Computed values

At the MACE-MPA-0+D3(BJ) (machine-learned potential) level, Na2TaNbO6 (R3m, no. 160) shows a highest zone-centre vibration of the computed cell of 952.3 cm⁻¹.